Computed values

When Cs2HgTe2 in I4/mmm, tetragonal is calculated with GW (G0W0 from PBEsol), the absorption edge at α = 10 μm⁻¹ is 4.078 eV, the spectral reflectance at 589 nm is 10.57 %, the RI at 589 nm is 1.963, the extinction coefficient at 589 nm is 0.000, the RI at 193 nm is 1.405 and the extinction coefficient at 193 nm is 0.786. We ran OFR2 on Cu3In4 in Cmmm, orthorhombic (on the lattice of Rh3In4) and found that its density of states N(E) averaged over approximately E_F ± 0.2 eV is 0.330 states/eV per atom.